Computed values

ZrSi2 (Cmcm), free-standing 1.19 nm thick (110) film, 20 atomic layers, both faces Si-terminated and cut 0.37 Å above the next Si layer by PBEsol on rescaled r2SCAN geometries -> density of states at the Fermi level 0.291 states/(eV atom)
Mo (Im-3m), randomly placed Ti atoms on Mo sites, 6.0 per 100 lattice sites by LDA on PBEsol geometries -> density of states at the Fermi level 0.54 states/(eV atom)